First-principles data

ωB97M-V/SMD//B3LYP-D4 run on breaking of the Sn-O bond in a cluster model of SnO2, Sn(OH)F2-OSn(OH)3, on reaction with HF2⁻ in the aqueous phase, 1 M etchant, 3 more waters treated explicitly, bond from the metal to the incoming group forms first (remark: this method missed its lab check; includes the metal's uptake of water; the metal may hold too few waters; forms with a further bridge, which can be much lower, were left out) finished: G_rel of the reactant complex (RC) at 25 °C, with the infinitely separated reactants set to zero = -139.6 kJ/mol, G(TS1) − G(separated reactants) for Sn–F bond formation with H transfer at 25 °C = -107.0 kJ/mol, relative Gibbs energy of intermediate 1 (bond intact, new group other than H2O on the metal center, 25 °C, separated reactants = 0) = -177.1 kJ/mol, Gibbs energy of the second transition state relative to the separated reactants (Sn-F forms, Sn-O breaks and H transfer, 25 °C) = -114.5 kJ/mol, relative Gibbs energy ΔG of INT2 (bond uncleaved, incoming non-water group bound to the metal, 25 °C, separated reactants as zero) = -199.5 kJ/mol, Gibbs energy of the third transition state relative to the separated reactants (Sn-O forms and Sn-O breaks, 25 °C) = -121.4 kJ/mol
LAK on r²SCAN geometries run on amorphous In-Zn-O with In:Zn = 1:2, In atom (bonded to 5 O at 2.09 to 2.21 Å), pristine, quenched model 3 (remark: such values missed their lab check, which had only other elements; a learned potential made the glass) finished: ¹¹⁵In C_Q = 210 MHz
HSE06 run on argutite (germanium dioxide), Ir dopant on a Ge site finished: highest stable charge state = 1 e, lower end of the stable charge-state range = -1 e
r²SCAN run on amorphous In-Ga-O with In:Ga = 1:2, Ga atom (bonded to 6 O; to 5 O without the defect; 3.88 Å from the defect) at an O vacancy holding one H (charge -1; as H on metal; the missing O was bonded to 3 In and 1 Ga; nearest metals Ga at 1.8 Å, In at 2.2 Å, In at 2.4 Å, In at 2.7 Å and Ga at 2.8 Å) (remark: such values missed their lab check; a learned potential made the glass; metals trap two of the electrons, and in HSE06 such forms are almost never as stable as charge +1; includes a lasting rearrangement of the glass) finished: NQCC C_Q for Ga-71 = -10.7 MHz, η_Q = 0.34
CCSD(T)//ωB97X-D3(BJ) run on gas-phase dissociative ionization e⁻ + SeH(NEt2) → SeH⁺ + NEt2 + 2 e⁻ (remark: not checked against measurements) finished: thermodynamic threshold energy at 0 K = 11.78 eV
LDA run on perovskite-type BaTiO3 in which lead replaces 1 of the barium atoms in 8 formula units, relaxed to zero stress, R3m symmetry, referred to the pseudocubic cell with a ≤ b ≤ c (remark: the same calculation in PBEsol on the r2SCAN+rVV10 structure missed its lab check) finished: ε_∞,aa = 6.45, optical dielectric constant along the b axis = 6.45, cc component of the high-frequency dielectric tensor ε_∞ = 6.45
PBE0-D3(BJ)/SMD//B3LYP-D4 run on Ge–Si bond cleavage in GeH2(SiH3)-SiH3 (a cluster model of SiGe) by F⁻ in aqueous solution, 4 additional explicit water molecules, 1 M etchant, direct pathway without an adduct, not the lowest path found (remark: this method missed its lab check; rough, as a constrained structure stands in for a saddle; ωB97M-V's barriers for Ge and SiGe are far above those from measured etch rates) finished: Gibbs free energy barrier at 25 °C (largest rise from the reactants or any preceding minimum) = 179.6 kJ/mol
GGA-PBEsol run on a-InGaZnO4 with 6.9 surface OH sites per nm², band of the Ga-O stretch of O bonded to Ga and W (one mode per cell) at the reacting site after the step O-H* + WF6 → O-WF5* + HF, cell covering 1.2 square nanometres (remark: not checked against measurements; one small patch, and a learned potential made the glass; the product may have lower forms; less sure, as it couples to atoms that were held) finished: infrared intensity I_⊥ (per cell, field perpendicular to the surface plane) = 7.7 km/mol
binary-encounter-Bethe (BEB) theory on G0W0 levels//ωB97X-D3(BJ) run on gaseous WCp(NO), name: (cyclopentadienyl)(nitrosyl)tungsten (remark: not checked against measurements; a ground state's spin is unsure; spin-contaminated) finished: total ionisation cross section σ_ion for 8 eV electrons = 0.385 Å², total ionisation cross section σ_ion for 10 eV electrons = 1.67 Å², total ionisation cross section σ_ion for 12 eV electrons = 3.29 Å², total ionisation cross section σ_ion for 15 eV electrons = 5.72 Å², total ionisation cross section σ_ion for 20 eV electrons = 10.2 Å², total ionisation cross section σ_ion for 30 eV electrons = 16.5 Å²
HSE06 on r²SCAN geometries run on Rh_i in amorphous SnO2, charge state +3, averaged over cells (remark: not checked against measurements; a learned potential made the glass; charge or spin leaves the guest in some cells; an electronic state is unsure) finished: migration barrier over 10 Å from the lowest-energy site = 4.21 eV
HSE06 run on baddeleyite-type hafnium oxide, Ta dopant on a Hf site paired with a N dopant on an O site, 3-coordinate O site, mean O–Hf bond length 2.08 Å, spin-only moments 0 μB (charge +2) and 1 μB (charge +1) (remark: one charge is never the lowest (negative U); a lower electronic state was found; the carrier changes its orbital on the way; one vibration describes it poorly; from an extrapolated curve; such barriers missed their lab check, and real ones can be far lower) finished: ΔE_b for electron capture, q = +2 (classical, from potential energy curves along the configuration coordinate) = 0.01 eV
HSE06 run on wurtzite GaN [P63mc], Mn on Ga's site next to S on N's site, in its lowest form at each charge (remark: the pair may not be bound; not checked against measurements) finished: minimum eigenvalue of the elastic dipole tensor P(q = +2), electron chemical potential at the VBM (positive for a defect that expands the host) = 9.2 eV, P_2 (principal elastic dipole components ordered P_1 ≤ P_2 ≤ P_3, positive = expansive), q = +2, E_F = E_VBM = 15.0 eV, highest principal component of the elastic dipole tensor, P_max (charge state +2, Fermi level at the valence band maximum, positive for expansion of the host) = 21.8 eV
RPBE ΔSCF on r²SCAN+rVV10 geometries run on bare TiN(100) surface, surface Ti atom (bonded to 5 N and H, and to Si of the adsorbate; 0.1 Å below the adsorbate-free surface's top heavy atom) beside the adsorbed product of the step Si2H6 → SiH3* + SiH3*, areal coverage of 0.86 per square nanometer (remark: its lab check passed, but had no case like this; its calibration, in a metal, may not carry over; the product may have lower forms) finished: Ti 2p3/2 core-level binding energy relative to E_F (calibrated against one experimental peak) = 454.83 eV
r²SCAN run on amorphous Ga-Zn oxide (Ga:Zn = 1:2), Zn atom (bonded to 4 O; 3.89 Å from the defect) at an O vacancy (charge +2; the missing O was bonded to 1 Ga and 2 Zn; nearest metals Zn at 2.1 Å, Zn at 2.1 Å, Ga at 2.5 Å, Zn at 2.9 Å and Zn at 3.3 Å) (remark: not checked against measurements; a learned potential made the glass; includes a lasting rearrangement of the glass; without the cell's charged background, about 0.2 eV higher per unit of positive charge; with the core hole its sign may differ) finished: initial-state Zn 1s core-level binding energy shift relative to the Zn average in the defect-free film = 0.48 eV, defect-induced initial-state shift in the Zn 1s binding energy of the same atom = 0.77 eV
RPBE//rev-vdW-DF2 run on AlH3(N(CH3)3) adsorbed on Al/Rh-terminated RhAl(110) precovered with 15.8 Al per nm², 1.01 nm² of surface per periodic cell (remark: the same calculation in rev-vdW-DF2 missed its lab check on clean surfaces; the surface itself rearranges; an adsorbed state may be short-lived; it may split as it lands) finished: change in E_ads with respect to the pristine surface (positive = less strongly bound) = 1.75 eV
HISS run on Ga on Hf's site near the interface of amorphous HfO2 on amorphous InGaZn4O7, 1.2 Å into the amorphous HfO2 from interface 2, at a site bonded to 6 O (remark: one site in one model; involves a charge at which the stack's own anions bond to each other; not converged with the cell's size; the same calculation in HSE06 missed its lab check) finished: spacing of the (q/q−1) and (q+1/q) charge transition levels, U_eff = ε(q/q−1) − ε(q+1/q), at q = 0 = -0.45 eV
r²SCAN-D4//ωB97X-D3(BJ) run on gas-phase oxidative addition TaHCp2 + H2O → TaH2Cp2(OH) (remark: the same calculation in ωB97M-V missed its lab check on transition metals' reaction enthalpies; strong spin-orbit coupling is left out; the path may end in a higher isomer of the product) finished: ΔH_r(T = 298 K) = -134.6 kJ/mol
r²SCAN+rVV10 run on hydroxylated (0001) surface of α-Al2O3 at a bridging OH coverage of 15.3 nm⁻², band of the C-C stretch of CH3 bonded to C (mixed with the bend of OH bonded to two Al; twist of CH2 bonded to C and Ru; the higher in wavenumber of 2 such; one mode per cell) at the reacting site after the step Ru(dmbd)(CO)3 → Ru(dmbd)(CO)2* + CO (dmbd = 2,3-dimethylbutadiene), cell covering 1.4 square nanometres (remark: not checked against measurements; the product may have lower forms) finished: infrared intensity I_⊥ (per cell, field perpendicular to the surface plane) = 1.8 km/mol
rev-vdW-DF2 run on decomposition of adsorbed Si3H8 to adsorbed SiH3SiHSiH3 and adsorbed H on silicon-terminated NiSi2(111) with 15.6 preadsorbed silicon atoms per square nanometer, 1.15 nm² of surface per periodic cell (remark: this method missed its lab check on clean surfaces' barriers) finished: intrinsic activation energy of the surface step, from the adsorbed reactant = 0.66 eV, apparent activation barrier, referenced to the gas-phase reactant = 0.21 eV
r²SCAN+rVV10 run on one HF molecule on free-standing monolayer h-BN with a triangular 16-atom hole (ten B and six N) whose 12 rim atoms are replaced by O, the relaxed defect's two sides differ, and one is called the upper, at the transition state for passing through finished: height of its centre of mass above the sheet's mid-plane = 0.01 Å, in-plane c.m. offset from the middle of the defect = 1.59 angstrom, acute angle between the line from the molecule's F to its H and the sheet's normal = 90 degrees, q_Bader(molecule) = -0.04 e, shortest contact distance d_min from H in the molecule to O in the sheet = 1.72 angstrom, F–H bond length of the molecule = 0.944 angstrom
HSE06-D3(BJ)//r²SCAN+rVV10 run on Si0.5Ge0.5(100)-(2×1), with one F on each dimer atom, etch step F2(g) → F (on a further Si) + F (on the site's own Si), with the surface's Ge-Si and Si-Ge parted (the first reaction of F2 near the Si-Si back bond of (*Ge)(*Si)SiF2; once the site has reacted with 1 F2), at a site with one Si that starts bonded to F at 1.59, F at 1.59, Si at 2.34 and Ge at 2.38 Å, 1.22 nm² cell (remark: not checked against measurements; one random arrangement of the alloy) finished: ΔE_ads prior to reaction (< 0 when bound) = -0.01 eV, ΔE_rxn from isolated reactants to product = -6.90 eV
r²SCAN ΔSCF run on amorphous In-Ga-O with In:Ga = 3:1, O atom (neighbours Ga at 1.96 Å (which has 4 O), Ga at 1.97 Å (4 O), In at 2.17 Å (4 O); 2.24 Å from the defect) at an O vacancy (charge +2; the missing O was bonded to 3 In and 1 Ga; nearest metals Ga at 2.0 Å, In at 2.3 Å, In at 2.7 Å, In at 2.8 Å and In at 3.1 Å) (remark: not checked against measurements; a learned potential made the glass; without the cell's charged background, about 0.2 eV higher per unit of positive charge) finished: O 1s core-level shift (CLS) from the mean O binding energy in the pristine film = 1.07 eV
HSE06 run on a C vacancy with added 3 H near the interface of nitrided SiO2 on the polar faces of 4H-SiC, 3.8 Å into the 4H-SiC from interface 1, the Si face, (0001), of 4H-SiC against nitrided SiO2 (remark: one site in one model; one charge is only metastable; this method missed its lab check) finished: (+2/+1) charge transition level above the VBM of 4H-SiC = -0.89 eV
ωB97X-D3(BJ) run on reactant complex of the gas-phase reaction HfCp2Cl2 + Si(NH2)4 → Hf(NHSi(NH2)3)Cp2Cl + HCl, singlet; second reactant: a molecular model of an amino group; surface modeled: silicon nitride finished: entropy relative to the separated reactants at 298 K and 1 bar = -183.1 J/(mol K), q_Hirshfeld (first reactant fragment) = -0.13 e